Task: estimate the r²SCAN+rVV10 result for h-BN (monolayer, free-standing), defect: Pt_N (remark: such values missed their lab check).
Answer: E(+/0) - E_VBM 1.49 eV, ε(+1/0) − E_vac -4.55 eV, acceptor ionization energy (0/−) 4.56 eV and ε(0/-1) − E_vac -1.48 eV

Task: estimate the DD-RSH-CAM result for Au on the Zn site in ordered inverse spinel zinc orthostannate [P4₁22, #91] (Wyckoff position 4c, coordinated by 4 O at an average distance of 1.99 Å) (remark: spin-orbit coupling matters here, and is left out; less sure for a partly filled d or f shell; the host's gap may be too wide; this method missed its lab check).
Answer: E(+/0) - E_VBM 1.74 eV, donor ionization energy (+/0) 3.04 eV, acceptor ionization energy (0/−) 3.00 eV and E_CBM - E(0/−) 1.78 eV

Q: What does DD-RSH-CAM give for S on the Si site in FeSi-type ruthenium monosilicide (remark: an unsure finite-size correction; spin-orbit coupling matters here, and is left out; a less sure level; a charge may not be stable; this method missed its lab check)?
A: The E(2+/+) - E_VBM is 0.21 eV and the E_CBM - E(2+/+) is 0.26 eV.

Task: estimate the r²SCAN+rVV10 with spin–orbit coupling result for vanadium substituting for W next to a vacancy of Se in an isolated, free-standing 2H-WSe₂ monolayer (remark: a carrier spreads over the cell; such values missed their lab check).
Answer: acceptor ionization energy (0/−) 0.36 eV, E_CBM - E(0/−) 1.06 eV and ε(0/-1) − E_vac -4.73 eV